Computed values

Q: What does r²SCAN+U give for MnTi(PO4)2 (P21/m)?
A: The gap slope with pressure is -57.5 meV/GPa, the theoretical gap slope with log volume is 2.96 eV, the theoretical least direct gap slope with log volume is 2.95 eV, the log moment slope with log volume is 0.02 and the hydrostatic bulk modulus is 51.4 GPa.

Q: What does r²SCAN+rVV10 give for TbNd$_{3}$K$_{4}$Se$_{8}$ (R$\bar{3}$m)?
A: The energy above hull is 2 meV/atom and the density is 4.77 g/cm³.

Task: estimate the r2SCAN result for WMoRh2 (Pmm2).
Answer: states at Fermi level with spin-orbit coupling 0.71 per eV per atom

Q: What does r2SCAN give for LBO (LiB3O5) (Pna21)?
A: The field gradient Vzz (Li) is 0.198 ×10²¹ V/m², the field gradient's asymmetry (Li) is 0.28, the quadrupole coupling size (Li) is 0.192 MHz and the highest NQR line (Li) is 0.097 MHz.

Q: What does r2SCAN give for Zr$_{5}$HfN$_{5}$ (C2/m)?
A: The reflectance (450 nm) is 57 %, the reflectance (550 nm) is 63 %, the reflectance (633 nm) is 65 % and the reflectance (650 nm) is 65 %.

Task: estimate the r2SCAN result for Co$_{2}$LaGeSi (I4mm).
Answer: nearest neighbours (Co–Si) 2.28 Å, nearest neighbours (Co–Ge) 2.36 Å and nearest neighbours (La–Ge) 3.20 Å

Q: What does r2SCAN give for K4RhO4 (C2/m)?
A: The hole mass (along a) is 15 m_e and the hole mass (along b) is 23 m_e.

Task: estimate the r2SCAN result for Ni$_{3}$Mg$_{2}$Ge$_{2}$ (Pmma).
Answer: formation energy -0.32 eV/atom

Task: estimate the r²SCAN+rVV10 result for TiTl$_{3}$Cl$_{7}$ (Cm).
Answer: mean Bader basin volume (Tl) 31.5 Å³, mean Bader basin volume (Ti) 8.3 Å³ and mean Bader basin volume (Cl) 29.9 Å³

Task: estimate the r²SCAN+rVV10 result for PuMnKTe$_{3}$ (P2$_{1}$/m).
Answer: net magnetic moment 0.83 μB/atom

Q: What does r²SCAN+rVV10 give for ZrGeF6 (Cmme)?
A: The density is 4.36 g/cm³.

Q: What does r²SCAN shifted to the HSE06 gap give for GdLiOSe (P4/nmm)?
A: The onset of direct absorption at 1 per μm is 3.86 eV, the theoretical onset above band gap is 0.32 eV, the onset of direct absorption at 10 per μm is 4.40 eV, the direct absorption at 589 nm is 0.00 per μm and the efficiency of an ideal solar cell 0.5 μm thick by direct absorption is 0.3 %.

Task: estimate the r2SCAN result for Ga$_{4}$Au$_{3}$MgCa$_{2}$ (P$\bar{4}$m2).
Answer: quadrupole coupling size (Mg) 2.64 MHz and highest NQR line (Mg) 0.791 MHz

Q: What does r2SCAN give for In$_{2}$Au$_{6}$Y (C2/m)?
A: The electrons per atom (filled shells, Y 4d) is 2.3, the band centre from the Fermi level (filled shells, Y 4d) is -3.38 eV, the electrons per atom (filled shells, Au 5d) is 9.7, the band centre from the Fermi level (filled shells, Au 5d) is -4.81 eV, the electrons per atom (filled shells, In 5s) is 1.3 and the band centre from the Fermi level (filled shells, In 5s) is -5.99 eV.

Task: estimate the r²SCAN+U result for NpTl$_{2}$NaCl$_{6}$ (C2/m).
Answer: electrons per atom (filled shells, Tl 6s) 2.0, band centre from the valence band top (filled shells, Tl 6s) -4.55 eV, electrons per atom (filled shells, Tl 6p) 0.6, electrons per atom (filled shells, Np 6d) 1.7, electrons per atom (filled shells, Np 5f) 4.2 and band centre from the valence band top (filled shells, Np 5f) -0.30 eV

Q: What does r2SCAN give for Ag$_{7}$SbSe$_{6}$ (R3)?
A: The field gradient Vzz (Sb) is -0.90 ×10²¹ V/m², the field gradient's asymmetry (Sb) is 0.00, the quadrupole coupling size (Sb) is 11.8 MHz and the highest NQR line (Sb) is 3.54 MHz.

Task: estimate the r2SCAN result for sodium zinc orthophosphate (P2$_{1}$/c).
Answer: mean electron effective mass 0.50 m_e

Task: estimate the r²SCAN+rVV10 result for AmCl4 (P-1).
Answer: energy above hull 60 meV/atom, cohesive energy 3.48 eV/atom, density 4.55 g/cm³ and formation energy with spin-orbit coupling -1.925 eV/atom

Task: estimate the r²SCAN+rVV10 result for VSb2Se4 (C2/m).
Answer: energy above hull 43 meV/atom, cohesive energy 3.54 eV/atom, density 5.54 g/cm³ and formation energy with spin-orbit coupling -0.491 eV/atom

Task: estimate the r2SCAN result for Cr2AgAu9 (P4/mmm).
Answer: electrons per atom (filled shells, Cr 3d) 5.0, band centre from the Fermi level (filled shells, Cr 3d) -1.47 eV, electrons per atom (filled shells, Ag 4d) 9.9, band centre from the Fermi level (filled shells, Ag 4d) -4.57 eV, electrons per atom (filled shells, Au 5d) 9.7 and band centre from the Fermi level (filled shells, Au 5d) -4.53 eV

Task: estimate the r²SCAN+rVV10 result for Ba$_{4}$GeBi$_{4}$ (P4$_{2}$/nmc).
Answer: theoretical band gap with spin-orbit coupling 0.00 eV

Task: estimate the r²SCAN+rVV10 result for NHS$_{7}$ (Pnma).
Answer: electrons per atom (filled shells, N 2p) 3.8, band centre from the valence band top (filled shells, N 2p) -5.28 eV, electrons per atom (filled shells, H 1s) 0.5, band centre from the valence band top (filled shells, H 1s) -7.53 eV, electrons per atom (filled shells, S 3p) 3.8 and band centre from the valence band top (filled shells, S 3p) -2.85 eV

Task: estimate the r2SCAN result for Al$_{2}$AuPt$_{9}$ (P4/mmm).
Answer: plasma frequency 4.63 eV, rms Fermi velocity 3.88 ×10⁵ m/s, resistivity times mean free path 9.85 ×10⁻¹⁶ Ω m², lowest plasma frequency 3.26 eV, highest plasma frequency 5.18 eV and resistivity times mean free path along best axis 7.97 ×10⁻¹⁶ Ω m²

Task: estimate the r2SCAN result for Ga$_{12}$Rh$_{6}$Sr (R$\bar{3}$m).
Answer: mean Bader basin volume (Sr) 20.4 Å³, mean Bader basin volume (Rh) 19.5 Å³ and mean Bader basin volume (Ga) 15.2 Å³